Simulation summary

Task: estimate the DFT-PBEsol result for tetragonal Sc$_{3}$VRu$_{4}$ in P4/mmm, no. 123 (remark: without LO-TO splitting).
Answer: maximum zone-center phonon frequency (no LO-TO splitting) 338 cm⁻¹

Q: What does SevenNet-l3i5+D3(BJ) (machine-learned potential) give for tetragonal GdSeF in P4/nmm, no. 129 (in the GdSF lattice) (remark: without LO-TO splitting)?
A: The maximum zone-center phonon frequency (no LO-TO splitting) is 335 cm⁻¹.

Task: estimate the DFT-HSE06 result for hexagonal Pb$_{2}$CGe in P6$_{3}$mc, no. 186 (remark: without LO-TO splitting).
Answer: maximum zone-center phonon frequency (no LO-TO splitting) 480 cm⁻¹

Q: What does DFT-PBEsol give for orthorhombic RbHS in Cmcm, no. 63 (at 1.5 GPa) (remark: without LO-TO splitting)?
A: The maximum zone-center phonon frequency (no LO-TO splitting) is 2524 cm⁻¹.

Q: What does PET-OMat-S (machine-learned potential) give for orthorhombic Ga$_{5}$AlAs$_{6}$ in C222, no. 21 (remark: without LO-TO splitting)?
A: The maximum zone-center phonon frequency (no LO-TO splitting) is 345 cm⁻¹.

Task: estimate the PET-OMAD-S (machine-learned potential) result for tetragonal CaAl$_{2}$Se$_{4}$ in I$\bar{4}$2m, no. 121 (remark: without LO-TO splitting).
Answer: maximum zone-center phonon frequency (no LO-TO splitting) 412 cm⁻¹

Task: estimate the DFT-HSE06 result for monoclinic HgGa$_{2}$Se$_{2}$Te$_{2}$ in C2, no. 5 (remark: without LO-TO splitting).
Answer: maximum zone-center phonon frequency (no LO-TO splitting) 241 cm⁻¹

Task: estimate the DFT-PBEsol result for orthorhombic CoGaS in Pmn2$_{1}$, no. 31 (remark: without LO-TO splitting).
Answer: maximum zone-center phonon frequency (no LO-TO splitting) 432 cm⁻¹